First-principles data

Q: What does r²SCAN give for a Si dangling bond (backed by one Ge, one O and one Si) with As in place of the Si near the interface of HfO2/SiO2 on Si0.5Ge0.5(001) strained to Si (0.6 Å beneath interface 1 in Si0.5Ge0.5, upper (001) Si0.5Ge0.5–SiO2 interface) (remark: one site in one model; shallow levels aren't counted)?
A: The stable charge across the gap of Si0.5Ge0.5 is 0.00 e.

Q: What does RPBE//r2SCAN+rVV10 give for the etch step *Ti + *NH2 + HBr(g) → *Ti-Br + NH3(g) (HBr turning NH2 into NH3; once the site has reacted with 2 HBr) on bare TiN(100) (1.16 nm² cell) (remark: not checked against measurements; other bonds change too)?
A: The reaction energy (from the separated reactants to the separated products, at the best site found) is -1.30 eV.

Task: estimate the r²SCAN result for one impact of a neutral 50 eV Ar atom on MoS2 in the monolayer limit (55° off-normal incidence, aimed along a line 1.18 Å from one top-layer S atom and 1.53 Å from another, substrate temperature 0 K, at the instant of maximum force on the projectile) (remark: not checked against measurements; one trajectory, not a mean).
Answer: potential energy (relative to the slab at rest and the projectile far away) 11.15 eV

Task: estimate the PBEsol on HSE06 geometries result for a B–Mn defect pair (B_Ga–Mn_Ga) in wurtzite GaN (space group P63mc) (charge -1, spin 5/2, about C1 symmetry, nucleus: N with 3 Ga at 1.91 Å and 1 Mn at 2.08 Å, 2.08 Å from the atom with the most spin).
Answer: isotropic ¹⁴N hyperfine coupling a 1.76 MHz, axial ¹⁴N hyperfine coupling b (A∥ = a + 2b) 0.41 MHz, quadrupole coupling eQVzz/h of ¹⁴N -1.38 MHz and net spin on the atom (in its Voronoi cell) 0.093 electrons

Task: estimate the PBEsol on HSE06 geometries result for a Si vacancy (charge -2; 2.9 Å into the Si from the interface; nearest its centre are Si at 1.3 Å, Si at 2.1 Å and Si at 2.1 Å) in a stack of SiO2 on (110) silicon (remark: atoms' shifts narrowly missed their lab check; one small model of the interface).
Answer: initial-state Si 2p binding-energy shift caused by the defect (one atom 1.3 Å from the defect's centre) 0.27 eV, initial-state Si 2p binding-energy shift caused by the defect (one atom 2.1 Å from the defect's centre, the lower in value of 2 sorts there) -0.92 eV, initial-state Si 2p binding-energy shift caused by the defect (one atom 2.1 Å from the defect's centre, the higher in value of 2 sorts there) -0.64 eV, initial-state Si 2p binding-energy shift caused by the defect (one atom 2.2 Å from the defect's centre) -0.64 eV, initial-state O 1s binding-energy shift caused by the defect (one atom 2.7 Å from the defect's centre) -0.41 eV and initial-state Si 2p binding-energy shift caused by the defect (one atom 3.4 Å from the defect's centre) -0.57 eV

Task: estimate the r²SCAN result for an O atom (bonded to 3 Ga at 1.84 to 2.11 Å) in amorphous In-Ga oxide (In:Ga = 1:2) (defect-free, quenched sample 7) (remark: such values missed their lab check; a learned potential made the glass).
Answer: quadrupole coupling C_Q of ¹⁷O 4.50 MHz and field-gradient asymmetry η 0.64

Task: estimate the HSE result for an As–Ga defect pair (As_Si–Ga_Si) in α-quartz SiO2 (charge -1, spin 1/2, about C1 symmetry, nucleus: O with 1 Si at 1.62 Å and 1 As at 1.88 Å, 1.88 Å from the atom with the most spin) (remark: this charge is never the stable one; the sign means little, as η is near 1).
Answer: quadrupole coupling eQVzz/h of ¹⁷O 5.24 MHz and field-gradient asymmetry η 0.99

Q: What does rev-vdW-DF2 give for Rh-doped stepped Ir(211) (one dopant atom on the Ir site 2.2 Å below the surface) (remark: this method missed its lab check on pure metals)?
A: The substitution energy (Rh taken from solid Rh, Ir returned to solid Ir) is -0.14 eV and the segregation energy (from the like site 4.6 Å deep, negative if this site is favored) is -0.06 eV.

Task: estimate the HSE06 on r2SCAN geometries result for CdTe (F-43m) with P on 6.25% of the Te sites (9.0×10²⁰ cm⁻³) (periodic array of neutral dopants, at the undoped r2SCAN+rVV10 lattice, no spin-orbit coupling) (remark: this method missed its lab check).
Answer: rise of the absorption edge 0.305 eV, optical effective mass of the holes 0.618 m_e and unscreened plasma energy 1.42 eV

Q: What does harmonic transition-state theory on rev-vdW-DF2 give for the reaction HCN* → CH* + N* on Si-terminated tetragonal WSi2(112) precovered with 12.1 N per nm² (1.24 nm² cell) (remark: this method missed its lab check on clean surfaces' barriers; the surface itself rearranges; the layer rearranges into a lower form than its reference; the layer has a lower arrangement that the search missed; the barrier may be too high, as the path starts above the reactants' lowest state; the saddle has no imaginary mode on a rigid slab; counts from the reactant's rearranged layer; the top may be too high, as its layer is in a higher form than the reactant's; may include a further rebuilding of the surface; a lower path, on which other bonds change too, may exist; the barrier may be too low, as DFT didn't follow the whole path)?
A: The log10 of the forward rate constant in s⁻¹ (200 °C) is -6.6, the log10 of the forward rate constant in s⁻¹ (300 °C) is -3.2 and the log10 of the forward rate constant in s⁻¹ (400 °C) is -0.8.

Task: estimate the r²SCAN result for a Zn atom (bonded to 5 O at 1.92 to 2.33 Å) in amorphous indium gallium zinc oxide with an atomic ratio of In:Ga:Zn = 1:1:2 (pristine, quenched model 8) (remark: such values missed their lab check; a learned potential made the glass).
Answer: quadrupole coupling C_Q of ⁶⁷Zn 22.9 MHz and field-gradient asymmetry η 0.53

Task: estimate the r2SCAN on HSE06 geometries result for Ni replacing Si in sinoite (Si2N2O) (charge -2, spin 1, about C1 symmetry, nucleus: Ni with 1 O at 1.88 Å and 3 N at 1.93 to 1.96 Å, part of the defect and with the most spin) (remark: not checked against measurements; the sign means little, as η is near 1).
Answer: quadrupole coupling eQVzz/h of ⁶¹Ni 26.4 MHz

Q: What does B3LYP-D4/C-PCM give for the combined attack of HF and H3O⁺ on a Si(OH)3-OSi(OH)2F cluster representing SiO2 with Si–O bond rupture in aqueous medium (with 3 extra water molecules treated explicitly, 1 mol L⁻¹ preassembled etchant, via an associative pathway) (remark: this method missed its lab check; a lower path may exist)?
A: The Gibbs energy rise at 25 °C (between the two points that set ωB97M-V's barrier) is 51.6 kJ/mol.

Task: estimate the ωB97M-V/C-PCM//B3LYP-D4 result for the aqueous reaction H2O + H10Si5 (SMILES [SiH2]1[SiH2][SiH2][SiH2][SiH2]1) → SiH2(OH)(SiH2SiH2SiH2SiH3) (1 M undissociated species in pure water, implicit solvent only) (remark: checked against only a few measurements).
Answer: Gibbs energy of reaction at 25 °C -54.6 kJ/mol

Q: What does r2SCAN+rVV10 on rescaled rev-vdW-DF2 geometries give for Sc-doped stepped Mo(321) (one dopant atom on the Mo site 4.0 Å below the surface) (remark: the same calculation in rev-vdW-DF2 missed its lab check on pure metals)?
A: The substitution energy (Sc taken from solid Sc, Mo returned to solid Mo) is -0.07 eV.

Task: estimate the HSE06 on r2SCAN+rVV10 geometries result for La(Hf) substitutional point defect at the 180° domain wall with (010) wall plane in FE orthorhombic Pca2_1 Hf0.5Zr0.5O2 (tetragonal-preserving, in-register wall, planar cation ordering alternating along c, -1% biaxial strain normal to the polar direction, q=-1, defect at (0, 0, 0) in non-polar parent coordinates, wall area per defect 53 Å², wall migration with each O confined to its cation tetrahedron) (remark: not checked against measurements).
Answer: barrier for the same area of wall without the defect 0.094 eV